Computed values

## free-standing rutile (P42/mnm) GeO2(101) slab with 6 cation layers, 2×1 cell, with 2 × (O added as a peroxide) on each face per 46 Å² cell
r2SCAN+rVV10 results
remark: not checked against measurements
percent change in the distance between cation planes 1 and 2 with respect to the bulk (counting inward from each surface and averaging the two): 1.9 %
percent change in the distance between cation planes 2 and 3 with respect to the bulk (counting inward from each surface and averaging the two): 0.0 %
percent change in the distance between cation planes 3 and 4 with respect to the bulk (counting inward from each surface and averaging the two): 0.0 %